compound  system  functional  remark  mean electrostatic potential at layer 5's atoms minus layer 4's (from the bottom) [mV]  electron transfer upward from layer 4 to layer 5 [×10¹² cm⁻²]
5-layer stack of MoS2 in AbA BcB CbC AcA CbC stacking  site order: bottom to top, uppercase = anion  r²SCAN+rVV10  not checked against measurements  -61.8  1.81